Simulation summary

Ge2HfO8Zr (space group I-4), neutral Hf on the Ge site (site 2 of 2), calculated in a cell of 24 atoms
functional: DFT-PBE
average outward displacement of the defect's nearest neighbors: 0.174 angstrom
largest displacement of a host atom: 0.182 angstrom

NbS8W3 (space group Pmm2), neutral S vacancy (site 3 of 4), calculated in a cell of 24 atoms
functional: r²SCAN+D3(BJ)
average outward displacement of the defect's nearest neighbors: -0.087 angstrom
largest displacement of a host atom: 0.140 angstrom

ZrTi3Si8 (space group Amm2), neutral Si vacancy (next to 4 Si and 4 Ti), 36-atom cell
functional: DFT-PBEsol
average outward displacement of the defect's nearest neighbors: -0.025 angstrom
largest displacement of a host atom: 0.137 angstrom

Sc2InGaO6 (space group R3), neutral Ga-on-In antisite, 40-atom cell
functional: DFT-PBEsol
average outward displacement of the defect's nearest neighbors: -0.120 angstrom
largest displacement of a host atom: 0.182 angstrom

Mo6PtAl (space group Pm-3), neutral Pt vacancy, 32-atom cell
functional: DFT-PBEsol
average outward displacement of the defect's nearest neighbors: -0.054 angstrom
largest displacement of a host atom: 0.055 angstrom

Ge3O8Si (space group C2), neutral Ge vacancy (site 2 of 2), calculated in a cell of 24 atoms
functional: DFT (r2SCAN)
average outward displacement of the defect's nearest neighbors: -0.374 angstrom
largest displacement of a host atom: 0.704 angstrom

Zr2As3P (space group Pm), neutral As vacancy (site 5 of 6), 24-atom cell
functional: DFT-PBE
average outward displacement of the defect's nearest neighbors: 0.015 angstrom
largest displacement of a host atom: 0.098 angstrom

BaO6PbZr2 (space group Amm2), neutral O vacancy (6-fold site), calculated in a cell of 30 atoms
functional: DFT-PBEsol
average outward displacement of the defect's nearest neighbors: 0.111 angstrom
largest displacement of a host atom: 0.393 angstrom

HfO4Ti (space group P21212), neutral Hf vacancy, calculated in a cell of 24 atoms
functional: DFT (r2SCAN)
average outward displacement of the defect's nearest neighbors: 0.088 angstrom
largest displacement of a host atom: 0.214 angstrom

As3ClI2Sn6 (space group C2/m), neutral I on the As site (site 2 of 2), calculated in a cell of 36 atoms
functional: DFT-PBE
average outward displacement of the defect's nearest neighbors: 0.392 angstrom
largest displacement of a host atom: 0.508 angstrom

Si11Sn (space group Cm), neutral Si vacancy (site 11 of 11), calculated in a cell of 36 atoms
functional: DFT (r2SCAN)
average outward displacement of the defect's nearest neighbors: -0.521 angstrom
largest displacement of a host atom: 2.093 angstrom

SSb2SeTe (space group R3m), neutral Se on the S site, calculated in a cell of 35 atoms
functional: PBE+D3(BJ)
average outward displacement of the defect's nearest neighbors: 0.056 angstrom
largest displacement of a host atom: 0.058 angstrom

GaN3Y2 (space group P3m1), neutral Y vacancy (site 2 of 2), calculated in a cell of 24 atoms
functional: DFT-PBEsol
average outward displacement of the defect's nearest neighbors: 0.181 angstrom
largest displacement of a host atom: 0.212 angstrom

CNNaO (space group R3m), neutral Na vacancy, calculated in a cell of 52 atoms
functional: DFT (r2SCAN)
average outward displacement of the defect's nearest neighbors: 0.348 angstrom
largest displacement of a host atom: 0.465 angstrom

Zn2SnGeO6 (space group R3), neutral Sn vacancy, 40-atom cell
functional: DFT-PBE
average outward displacement of the defect's nearest neighbors: 0.144 angstrom
largest displacement of a host atom: 0.469 angstrom

In5P3As2 (space group Cm), neutral P vacancy (site 1 of 2), 30-atom cell
functional: DFT (r2SCAN)
average outward displacement of the defect's nearest neighbors: -0.240 angstrom
largest displacement of a host atom: 0.420 angstrom

ScInGa2Se6 (space group P-3m1), neutral Se vacancy (next to 1 Ga and 3 In), 40-atom cell
functional: DFT-PBE
average outward displacement of the defect's nearest neighbors: -0.359 angstrom
largest displacement of a host atom: 1.710 angstrom

La3Al11 (space group C2/m), neutral Al vacancy (10-fold site), 28-atom cell
functional: DFT (r2SCAN)
average outward displacement of the defect's nearest neighbors: -0.045 angstrom
largest displacement of a host atom: 0.149 angstrom

TiO2 (space group P6422), neutral Ti vacancy, 27-atom cell
functional: DFT-PBEsol
average outward displacement of the defect's nearest neighbors: -0.025 angstrom
largest displacement of a host atom: 1.200 angstrom

Cd2HfO6Zr (space group R3), neutral Zr on the Cd site (site 2 of 2), calculated in a cell of 30 atoms
functional: DFT-PBE
average outward displacement of the defect's nearest neighbors: -0.395 angstrom
largest displacement of a host atom: 0.595 angstrom

Hg4Te5Zn (space group Cm), neutral Te vacancy (site 3 of 5), calculated in a cell of 30 atoms
functional: DFT-PBEsol
average outward displacement of the defect's nearest neighbors: -0.188 angstrom
largest displacement of a host atom: 2.369 angstrom

delta3-MoN, neutral N vacancy (site 1 of 2), calculated in a cell of 32 atoms
functional: DFT-PBEsol
average outward displacement of the defect's nearest neighbors: 0.037 angstrom
largest displacement of a host atom: 0.095 angstrom

CSi3 (space group P3m1), neutral Si vacancy (next to 3 C), calculated in a cell of 36 atoms
functional: DFT-PBEsol
average outward displacement of the defect's nearest neighbors: 0.349 angstrom
largest displacement of a host atom: 0.455 angstrom

InAlN2 (space group Cm), neutral In vacancy, under +1% of biaxial strain in the (10-10) plane (on the ordered crystal's own axes), 32-atom cell
functional: DFT-PBEsol
average outward displacement of the defect's nearest neighbors: 0.064 angstrom
largest displacement of a host atom: 0.268 angstrom